Computed values

## Bi4Se2S (space group R-3m)
r²SCAN+rVV10 results
interband ε2 (0.5 eV): 23
interband ε2 (0.75 eV): 21
interband ε2 (1 eV): 18
interband ε2 (1.25 eV): 18
interband ε2 (1.5 eV): 17
interband ε2 (2 eV): 16

## SrIr2Zn3 (space group No. 63)
r2SCAN results
interband ε2 (3 eV): 7.3
interband ε2 (5 eV): 7.0

## Na2Ag3Cd (space group R-3m)
r2SCAN results
interband ε2 (3 eV): 2.5
interband ε2 (5 eV): 2.2

## BaPdIn4 (space group No. 63)
r2SCAN results
interband ε2 (3 eV): 7.8
interband ε2 (5 eV): 4.5

## LaZn2Al2 (space group No. 139)
r2SCAN results
interband ε2 (0.5 eV): 16
interband ε2 (0.75 eV): 18
interband ε2 (1 eV): 23
interband ε2 (1.25 eV): 30
interband ε2 (1.5 eV): 26
interband ε2 (2 eV): 27

## RuBiAsO (space group P4/nmm)
r2SCAN results
interband ε2 (0.5 eV): 10
interband ε2 (0.75 eV): 11
interband ε2 (1 eV): 7.2
interband ε2 (1.25 eV): 8.9
interband ε2 (1.5 eV): 11
interband ε2 (2 eV): 19

## Zr3Cu4Si6 (space group No. 139)
r2SCAN results
interband ε2 (3 eV): 16
interband ε2 (5 eV): 11

## LuAu4 (space group No. 87)
r2SCAN results
interband ε2 (3 eV): 11
interband ε2 (5 eV): 7.1

## La2Pt3Ga (space group No. 69)
r2SCAN results
interband ε2 (0.5 eV): 87
interband ε2 (0.75 eV): 58
interband ε2 (1 eV): 32
interband ε2 (1.25 eV): 22
interband ε2 (1.5 eV): 17
interband ε2 (2 eV): 12

## WPd5Cu4 (space group No. 123)
r2SCAN results
interband ε2 (0.5 eV): 81
interband ε2 (0.75 eV): 65
interband ε2 (1 eV): 45
interband ε2 (1.25 eV): 36
interband ε2 (1.5 eV): 25
interband ε2 (2 eV): 20

## HfTi2InN (space group No. 123)
r2SCAN results
interband ε2 (3 eV): 17
interband ε2 (5 eV): 7.0

## La2Ir4Ga3Sb (space group No. 115)
r2SCAN results
interband ε2 (3 eV): 14
interband ε2 (5 eV): 7.6

## Hf2RhGa3 (space group No. 8)
r2SCAN results
interband ε2 (3 eV): 16
interband ε2 (5 eV): 12

## hexagonal BaVSe3 (space group P63/mmc)
r2SCAN results
interband ε2 (3 eV): 7.4
interband ε2 (5 eV): 6.6

## Ba3Rh4Ge4 (space group I-43m)
r2SCAN results
interband ε2 (0.5 eV): 65
interband ε2 (0.75 eV): 50
interband ε2 (1 eV): 29
interband ε2 (1.25 eV): 20
interband ε2 (1.5 eV): 15
interband ε2 (2 eV): 13

## Ta2NbTe6 (space group C2/m)
r²SCAN+rVV10 results
interband ε2 (3 eV): 10
interband ε2 (5 eV): 10

## Mg3RuGa2 (space group Immm)
r2SCAN results
interband ε2 (0.5 eV): 55
interband ε2 (0.75 eV): 36
interband ε2 (1 eV): 24
interband ε2 (1.25 eV): 20
interband ε2 (1.5 eV): 17
interband ε2 (2 eV): 17

## ordered Hf0.5Ti0.5Cr2 (space group No. 216)
r2SCAN results
interband ε2 (3 eV): 19
interband ε2 (5 eV): 8.5

## LaCo2As2 (space group I4/mmm)
r2SCAN results
interband ε2 (3 eV): 9.9
interband ε2 (5 eV): 12

## Hf3Te2 (space group No. 139)
r²SCAN+rVV10 results
interband ε2 (3 eV): 12
interband ε2 (5 eV): 12

## Y3GeS2 (space group Immm)
r2SCAN results
interband ε2 (0.5 eV): 8.9
interband ε2 (0.75 eV): 4.8
interband ε2 (1 eV): 3.2
interband ε2 (1.25 eV): 3.4
interband ε2 (1.5 eV): 3.9
interband ε2 (2 eV): 7.1

## Pt3Sn2Bi (space group No. 63)
r2SCAN results
interband ε2 (0.5 eV): 146
interband ε2 (0.75 eV): 64
interband ε2 (1 eV): 40
interband ε2 (1.25 eV): 34
interband ε2 (1.5 eV): 26
interband ε2 (2 eV): 18

## Ag2AuF (space group R3m)
r2SCAN results
interband ε2 (3 eV): 6.0
interband ε2 (5 eV): 4.2

## MnPd4Ag3 (space group No. 139)
r2SCAN results
interband ε2 (0.5 eV): 28
interband ε2 (0.75 eV): 31
interband ε2 (1 eV): 23
interband ε2 (1.25 eV): 20
interband ε2 (1.5 eV): 20
interband ε2 (2 eV): 19